## P21/c monoclinic Hf0.5Zr0.5O2 with 6.25% La and 6.25% Al cation-site substitution and 3.12% compensating O-site vacancies, fully relaxed Hf14Zr14La2Al2O62 supercell, one special quasi-random structure
PBEsol results
average low-frequency dielectric constant at constant strain: 21.2
lowest principal static dielectric constant at constant strain: 18.6
middle eigenvalue of the static dielectric tensor at fixed strain: 20.9
maximum principal value of the clamped static dielectric tensor (constant strain): 24.2

## gaseous SnMe3Et, name: ethyltrimethyltin
ωB97M-V without VV10//ωB97X-D3(BJ) results
net dipole moment: 0.14 D

## amorphous In-Ga-Zn oxide (In:Ga:Zn = 4:2:3), O atom (neighbours Ga at 1.89 Å (which has 4 O), Zn at 1.97 Å (4 O), In at 2.13 Å (5 O), In at 2.21 Å (5 O); 2.91 Å from the defect) at an O vacancy (charge +2; the missing O was bonded to 1 In, 1 Ga and 2 Zn; nearest metals Zn at 2.1 Å, In at 2.5 Å, Ga at 2.6 Å, Zn at 2.7 Å and Zn at 3.5 Å)
LAK ΔSCF on r2SCAN geometries results
remark: not checked against measurements; a learned potential made the glass; includes a lasting rearrangement of the glass; without the cell's charged background, about 0.2 eV higher per unit of positive charge
core-electron binding energy shift ΔCEBE of O 1s from the O mean in the defect-free film: 1.39 eV

## In-Ga-Zn oxide (amorphous, 1:2:1 metal atomic ratio), In atom (neighbours O at 2.15, 2.15, 2.17, 2.18 and 2.18 Å; nearest metal Zn at 2.90 Å), non-defective cell, melt-quench realization 4
r2SCAN results
remark: not checked against measurements; a learned potential made the glass
initial-state In 1s core-level binding energy shift relative to the In average in the defect-free film: 0.68 eV